DFT results

1. amorphous In-Ga-Zn oxide (In:Ga:Zn = 2:1:2), O atom (bonded to 2 Ga and 1 Zn; 3.02 Å from the defect) at an O vacancy holding one H (charge +1; as H on metal; the missing O was bonded to 1 In, 1 Ga and 2 Zn; nearest metals Zn at 2.0 Å, Zn at 2.0 Å, Ga at 2.2 Å, In at 2.9 Å and Zn at 3.1 Å): HSE06 on r2SCAN geometries (remark: such values missed their lab check; a learned potential made the glass; includes a lasting rearrangement of the glass) quadrupole coupling C_Q of ¹⁷O 5.99 MHz
2. amorphous In-Ga-Zn oxide (In:Ga:Zn = 2:1:1), O atom (bonded to 3 In and 1 Zn; 3.48 Å from the defect) at an O vacancy (charge +2; the missing O was bonded to 2 In and 1 Ga; nearest metals In at 2.2 Å, Ga at 2.9 Å, Zn at 3.2 Å, In at 3.4 Å and Ga at 3.8 Å): LAK on r2SCAN geometries (remark: such values missed their lab check; a learned potential made the glass) quadrupole coupling C_Q of ¹⁷O 1.86 MHz
3. amorphous InGaZnO4 (cooled at 270 K/ps), O atom (bonded to 3 In and 1 Ga at 1.95 to 2.29 Å), defect-free, quenched sample 3: r2SCAN with semicore states (remark: such values missed their lab check; a learned potential made the glass) quadrupole coupling C_Q of ¹⁷O -2.49 MHz
4. amorphous In-Ga-Zn oxide (In:Ga:Zn = 1:1:2), O atom (bonded to 1 In, 1 Ga and 2 Zn at 1.86 to 2.26 Å), defect-free, quenched sample 2: r2SCAN with semicore states (remark: such values missed their lab check; a learned potential made the glass) quadrupole coupling C_Q of ¹⁷O -3.46 MHz
5. amorphous In-Ga-Zn oxide (In:Ga:Zn = 4:1:1), O atom (bonded to 2 In and 2 Zn at 2.04 to 2.28 Å), defect-free, quenched sample 1: LAK on r2SCAN geometries (remark: such values missed their lab check; a learned potential made the glass) quadrupole coupling C_Q of ¹⁷O 1.65 MHz
6. amorphous In-Ga oxide (In:Ga = 1:5), O atom (bonded to 1 In and 2 Ga at 1.85 to 2.11 Å) (the higher in coupling of 2 such), defect-free, quenched sample 2: LAK on r2SCAN geometries (remark: such values missed their lab check; a learned potential made the glass) quadrupole coupling C_Q of ¹⁷O 4.82 MHz
7. amorphous In-Ga-Zn oxide (In:Ga:Zn = 1:2:1), O atom (bonded to 1 Ga and 2 Zn; 3.05 Å from the defect) at an O vacancy (charge 0; the missing O was bonded to 2 Ga and 1 Zn; nearest metals Ga at 1.5 Å, Ga at 1.6 Å, Zn at 2.1 Å, Zn at 3.4 Å and Ga at 3.5 Å): r²SCAN (remark: such values missed their lab check; a learned potential made the glass) quadrupole coupling C_Q of ¹⁷O 5.02 MHz, field-gradient asymmetry η 0.32
8. amorphous In-Ga-Zn oxide (In:Ga:Zn = 4:2:3), O atom (bonded to 1 In, 1 Ga and 2 Zn; 3.47 Å from the defect) at interstitial H (charge -1; as a hydroxyl; nearest metals Zn at 2.3 Å, Zn at 2.3 Å, Zn at 2.5 Å, In at 2.7 Å and In at 3.1 Å): LAK on r2SCAN geometries (remark: such values missed their lab check; a learned potential made the glass; it may ionize in a larger cell; metals trap two of the electrons, and in HSE06 such forms are almost never as stable as charge +1) quadrupole coupling C_Q of ¹⁷O -2.68 MHz
9. amorphous indium zinc oxide with an atomic In:Zn ratio of 1:3, O atom (bonded to 1 In and 3 Zn; 3.78 Å from the defect) at an O vacancy holding one H (charge -1; as H on metal; the missing O was bonded to 1 In and 3 Zn; nearest metals Zn at 1.5 Å, Zn at 1.8 Å, In at 2.0 Å, Zn at 2.5 Å and Zn at 3.1 Å): LAK on r2SCAN geometries (remark: such values missed their lab check; a learned potential made the glass; it may ionize in a larger cell; metals trap two of the electrons, and in HSE06 such forms are almost never as stable as charge +1) quadrupole coupling C_Q of ¹⁷O 1.87 MHz
10. a-In–Ga–Zn–O with cation ratio In:Ga:Zn = 5:1:3, O atom (bonded to 3 In; 3.98 Å from the defect) at an O vacancy (charge +2; the missing O was bonded to 3 In and 1 Zn; nearest metals Zn at 2.1 Å, In at 2.5 Å, In at 2.8 Å, In at 2.9 Å and Zn at 3.2 Å): LAK on r2SCAN geometries (remark: such values missed their lab check; a learned potential made the glass; includes a lasting rearrangement of the glass) quadrupole coupling C_Q of ¹⁷O 4.31 MHz